clean copper (111) surface, reaction HfCp(NMe2)3 → Hf(C5H5)(NMe2)2* + NMe2* (HfCp(NMe2)3 = (cyclopentadienyl)tris(dimethylamido)hafnium) at a full inhibitor layer of 3-hexyne (bound by hexyne → C6H9* + ½ H2; 2.7 per nm²), lateral cell area: 1.48 nm² | rev-vdW-DF2//r²SCAN+rVV10 (remark: not checked against measurements; from a constrained structure, not a true saddle) | transition-state energy (relative to the separated reactants) 2.31 eV | activation barrier (from the adsorbed state) 3.04 eV | shift of the transition-state energy by the inhibitor (inhibited less uninhibited surface, each at its best site) 2.51 eV
amorphous SiBCN with 8% H (modelled as Si28B24N54C8H10), reaction B-C + H2 → B-H + H-C of one molecule with one B-C bond, lowest found in a search over such bonds | r²SCAN on r²SCAN+rVV10 geometries (remark: barely checked against measurements; the glass is a bond-switching model; this glass's gap and easiest reactions may be those of defects; probably about 0.2 eV too low, to judge by coupled cluster on molecules) | transition-state energy (relative to the free gas and the empty glass) 0.55 eV
a-Al$_{2}$O$_{3}$ (7.2 OH/nm²), reaction [C5H7O2]* + Ru(EtCp)2 → EtCp* + [C5H7O2]Ru(EtCp)* (Ru(EtCp)2 = bis(ethylcyclopentadienyl)ruthenium) at a full inhibitor layer of acetylacetone (enol) (bound by Hacac + OH* → C5H7O2* + H2O; 3.6 per nm²), less one molecule per cell,, lateral cell area: 1.11 nm² | ωB97M-V//r²SCAN+rVV10 (remark: not checked against measurements; from a constrained structure, not a true saddle; one patch of a glass that a learned potential made; the slab has a lower form) | transition-state energy (relative to the separated reactants) 5.24 eV | activation barrier (from the adsorbed state) 6.11 eV
bare W(110), reaction [C5H7O2]* + Mo(NMe2)4 → NMe2* + [C5H7O2]Mo(NMe2)3* (Mo(NMe2)4 = tetrakis(dimethylamido)molybdenum) at a full inhibitor layer of acetylacetone (enol) (bound by Hacac → C5H7O2* + ½ H2; 2.7 per nm²), less one molecule per cell,, 1.48 nm² cell | optB88-vdW//r²SCAN+rVV10 (remark: not checked against measurements; from a constrained structure, not a true saddle) | transition-state energy (relative to the separated reactants) 1.48 eV
clean ruthenium (0001) surface, reaction [C2H3O2]* + Ru(cymene)(chd) → [C2H3O2]Ru(cymene)* + chd (Ru(cymene)(chd) = (1,3-cyclohexadiene)(p-cymene)ruthenium) at a full inhibitor layer of acetic acid (bound by AcOH → C2H3O2* + ½ H2; 7.6 per nm²), lateral cell area: 1.57 nm² | rev-vdW-DF2//r²SCAN+rVV10 (remark: not checked against measurements; from a constrained structure, not a true saddle; the constraint may raise the top) | transition-state energy (relative to the separated reactants) 2.86 eV | activation barrier (from the adsorbed state) 3.34 eV
amorphous Si$_{2}$N$_{2}$O network, reaction Si-O + NH3 → Si-NH2 + H-O of one molecule with one Si-O bond, lowest located in a site search for this bond type | r²SCAN on r²SCAN+rVV10 geometries (remark: barely checked against measurements; a learned potential made the glass; probably about 0.2 eV too low, to judge by coupled cluster on molecules; the attacked bond doesn't fully break) | transition-state energy (relative to the free gas and the empty glass) 0.57 eV
hydrogenated amorphous SiC with 42 atomic percent hydrogen (simulated as Si$_{40}$C$_{44}$H$_{60}$), reaction Si-H + H2 → Si-H + H2 of one molecule with one Si-H bond, for one representative 1.48 Å bond, attacked Si with Si–H 1.48 Å and Si–C 1.84, 1.88 and 1.95 Å, leaving H bonded to 1 Si | r²SCAN+rVV10 (remark: barely checked against measurements; the glass is a bond-switching model; other bonds change too; probably about 0.2 eV too low, to judge by coupled cluster on molecules) | transition-state energy (relative to the free gas and the empty glass) 2.79 eV | activation barrier (from the molecule's lowest state beside the bond) 2.70 eV
clean molybdenum (110) surface, reaction Ru(tmm)(CO)3 → C7H5O3Ru* + H* (by C-H scission; Ru(tmm)(CO)3 = tricarbonyl(trimethylenemethane)ruthenium) at a full inhibitor layer of aniline (bound by aniline → C6H6N* + ½ H2; 2.6 per nm²), lateral cell area: 1.54 nm² | optB88-vdW//r²SCAN+rVV10 (remark: not checked against measurements; the inhibitors move aside, over an unknown barrier) | transition-state energy (relative to the separated reactants) 2.18 eV | activation barrier (from the adsorbed state) 2.79 eV | shift of the transition-state energy by the inhibitor (inhibited less uninhibited surface, each at its best site) 6.47 eV | reaction energy (from the separated reactants to the adsorbed products) 0.88 eV
a-HfO$_{2}$ (6.7 OH/nm²), reaction [C4H10O3P]H* + HfI4 → [C4H10O3P]HfI3* + HI at a full inhibitor layer of butylphosphonic acid (bound by BuPO3H2 + OH* → PC4H10O3* + H2O; 3.3 per nm²), lateral cell area: 1.19 nm² | HSE06-D3(BJ)//r²SCAN+rVV10 (remark: not checked against measurements; one patch of a glass that a learned potential made; the top may be a constrained point on the way into the layer) | transition-state energy (relative to the separated reactants) -0.69 eV
a-SiO$_{2}$ (4.1 OH/nm²), reaction O-H* + SiMe3(NEt2) → O-SiMe3* + HNEt2 (SiMe3(NEt2) = (diethylamino)trimethylsilane), lateral cell area: 1.45 nm² | ωB97M-V//r²SCAN+rVV10 (remark: r2SCAN+rVV10 missed its lab check on barriers; one patch of a glass that a learned potential made; the reference surface relaxed to a lower form; the slab has a lower form) | transition-state energy (relative to the separated reactants) -0.68 eV | largest barrier from a minimum on the path itself 0.54 eV
amorphous Si3N4 with 4.3 NH2 and 4.3 NH per nm², reaction N-H* + HfCpCl3 → N-Hf(C5H5)Cl2* + HCl (HfCpCl3 = trichloro(cyclopentadienyl)hafnium) at a full inhibitor layer of acetic acid (bound by AcOH + NH2* → C2H3O2* + NH3; 4.3 per nm²), less one molecule per cell,, 1.16 nm² cell | optB88-vdW//r²SCAN+rVV10 (remark: not checked against measurements; its edge-sharing tetrahedra may be unusually reactive; one patch of a glass that a learned potential made; the slab has a lower form) | transition-state energy (relative to the separated reactants) 0.10 eV | activation barrier (from the adsorbed state) 1.60 eV | shift of the transition-state energy by the inhibitor (inhibited less uninhibited surface, each at its best site) 0.76 eV | reaction energy (from the separated reactants to the adsorbed products) 0.08 eV | reaction energy (from the separated reactants to the separated products) -0.17 eV
model native oxide of W: a-WO$_{3}$, 4.1 OH nm⁻², reaction O-H* + Ru(PhEt)(Et-chd) → O-Ru(Et-chd)(PhEt·H)* (Ru(PhEt)(Et-chd) = (1-ethyl-1,4-cyclohexadiene)(ethylbenzene)ruthenium), lateral cell area: 1.46 nm² | HSE06-D3(BJ)//r²SCAN+rVV10 (remark: r2SCAN+rVV10 missed its lab check on barriers; a lower path may exist; its electronic state is in doubt; one patch of a glass that a learned potential made) | transition-state energy (relative to the separated reactants) -0.58 eV
clean TiSi$_{2}$(001) with the C54 structure, reaction [C4H7O]* + Hf(NMe2)4 → NMe2* + [C4H7O]Hf(NMe2)3* (Hf(NMe2)4 = tetrakis(dimethylamido)hafnium) at a full inhibitor layer of butanal (bound by butanal → C4H7O* + H*; 3.8 per nm²), less one molecule per cell,, lateral cell area: 1.57 nm² | optB88-vdW//r²SCAN+rVV10 (remark: not checked against measurements; an unconfirmed saddle; the slab has a lower form) | transition-state energy (relative to the separated reactants) -0.23 eV | activation barrier (from the adsorbed state) 1.07 eV
bare Co(0001), reaction Ru(EtCp)2 → C14H17Ru* + H* (by C-H scission; Ru(EtCp)2 = bis(ethylcyclopentadienyl)ruthenium) at a full inhibitor layer of acetic acid (bound by AcOH → C2H3O2* + ½ H2; 6.8 per nm²), less one molecule per cell,, 1.47 nm² cell | r²SCAN+rVV10 (remark: not checked against measurements) | transition-state energy (relative to the separated reactants) 0.89 eV | activation barrier (from the adsorbed state) 1.27 eV | shift of the transition-state energy by the inhibitor (inhibited less uninhibited surface, each at its best site) 1.51 eV | reaction energy (from the separated reactants to the adsorbed products) 0.25 eV
clean (100) surface of TiN, reaction [C2H3O2]* + Ru(chd)(CO)3 → [C2H3O2]Ru(chd)(CO)2* + CO (Ru(chd)(CO)3 = tricarbonyl(1,3-cyclohexadiene)ruthenium) at a full inhibitor layer of acetic acid (bound by AcOH → C2H3O2* + ½ H2; 5.6 per nm²), less one molecule per cell,, lateral cell area: 1.78 nm² | optB88-vdW//r²SCAN+rVV10 (remark: not checked against measurements; from a constrained structure, not a true saddle; its electronic state is in doubt) | transition-state energy (relative to the separated reactants) 1.98 eV | activation barrier (from the adsorbed state) 3.38 eV
amorphous La$_{2}$Si$_{2}$O$_{7}$ network, reaction La-O + H2O → La-OH + H-O of one molecule with one La-O bond, one typical site with d(La–O) = 2.43 Å, CN(attacked La) = 8 O, CN(leaving O) = 1 Si + 2 La, angles at O = 108° and 157° to this bond | rev-vdW-DF2 on r²SCAN+rVV10 geometries (remark: barely checked against measurements; a learned potential made the glass; other bonds change too; probably about 0.2 eV too low, to judge by coupled cluster on molecules; the search is unsure in glasses with a metal) | transition-state energy (relative to the free gas and the empty glass) 0.37 eV | activation barrier (from the molecule's lowest state beside the bond) 0.17 eV
amorphous HfSiO$_{4}$ network, reaction Hf-O + NH3 → Hf-NH2 + H-O of one molecule with one Hf-O bond, one site chosen for a low-lying TS, d(Hf–O) = 1.93 Å, ∠Hf–O–Hf = 144°, 6 O on the attacked Hf, 2 Hf on the leaving O | PBE0-D3(BJ) on r²SCAN+rVV10 geometries (remark: barely checked against measurements; a learned potential made the glass; other bonds change too; probably about 0.2 eV too low, to judge by coupled cluster on molecules; the search is unsure in glasses with a metal; the attacked bond doesn't fully break) | transition-state energy (relative to the free gas and the empty glass) -0.23 eV
amorphous ZrO$_{2}$ network, reaction Zr-O + NH3 → Zr-NH2 + H-O of one molecule with one Zr-O bond, at a typical 2.05 Å bond making Zr–O–Zr angles of 98° and 140°, target Zr bonded to 7 O, leaving O to 3 Zr | r²SCAN on r²SCAN+rVV10 geometries (remark: barely checked against measurements; a learned potential made the glass; other bonds change too; probably about 0.2 eV too low, to judge by coupled cluster on molecules; the search is unsure in glasses with a metal; the attacked bond doesn't fully break; includes a lasting rearrangement of the glass) | transition-state energy (relative to the free gas and the empty glass) 2.80 eV
amorphous InGaZnO$_{4}$ network, reaction Zn-O + H2O → Zn-OH + H-O of one molecule with one Zn-O bond, lowest located in a site search for this bond type | PBE0-D3(BJ) on r²SCAN+rVV10 geometries (remark: barely checked against measurements; a learned potential made the glass; probably about 0.2 eV too low, to judge by coupled cluster on molecules; the search is unsure in glasses with a metal; the molecule may have easier ways to react; the attacked bond doesn't fully break) | transition-state energy (relative to the free gas and the empty glass) -0.02 eV
amorphous ZrSiO4, reaction Si-O + H2O → Si-OH + H-O of one molecule with one Si-O bond, at one 1.67 Å bond picked as typical, with the attacked Si bonded to 4 O, and the leaving O to 1 Si and 2 Zr at angles of 126° and 129° to the bond | PBE0-D3(BJ) on r²SCAN+rVV10 geometries (remark: barely checked against measurements; a learned potential made the glass; other bonds change too; probably about 0.2 eV too low, to judge by coupled cluster on molecules; the search is unsure in glasses with a metal; the attacked bond doesn't fully break) | transition-state energy (relative to the free gas and the empty glass) 1.34 eV
low-k organosilicate glass (SiCOH) with a 2:3 CH3:Si ratio (Si$_{27}$C$_{18}$O$_{45}$H$_{54}$ supercell), reaction Si-O + H2O → Si-OH + H-O of one molecule with one Si-O bond, one site chosen for a low-lying TS, d(Si–O) = 1.63 Å, ∠Si–O–Si = 126°, 4 O on the attacked Si, 2 Si on the leaving O | r²SCAN on r²SCAN+rVV10 geometries (remark: barely checked against measurements; the glass is a bond-switching model; probably about 0.2 eV too low, to judge by coupled cluster on molecules) | transition-state energy (relative to the free gas and the empty glass) 1.02 eV | activation barrier (from the molecule's lowest state beside the bond) 1.34 eV
organosilicate glass (SiCOH) with one methyl group to three Si (modelled as Si30C10O55H30), reaction Si-O + H2 → Si-H + H-O of one molecule with one Si-O bond, at one 1.63 Å bond picked for a low product, with the attacked Si bonded to 3 O and 1 C, and the leaving O to 2 Si at an angle of 145° to the bond | r²SCAN+rVV10 (remark: barely checked against measurements; the glass is a bond-switching model; probably about 0.2 eV too low, to judge by coupled cluster on molecules) | transition-state energy (relative to the free gas and the empty glass) 2.57 eV | activation barrier (from the molecule's lowest state beside the bond) 2.63 eV
amorphous Hf$_{2}$Si$_{2}$O$_{5}$N$_{2}$ network, reaction Si-O + HF → Si-F + H-O of one molecule with one Si-O bond, typical-bond average, N = 2 | r²SCAN+rVV10 (remark: barely checked against measurements; a learned potential made the glass; probably about 0.2 eV too low, to judge by coupled cluster on molecules; the search is unsure in glasses with a metal; many such bonds gave no path; the molecule may have easier ways to react; at some sites the attacked bond doesn't fully break; at some sites a higher saddle may lie on the way) | transition-state energy (relative to the free gas and the empty glass) 0.64 eV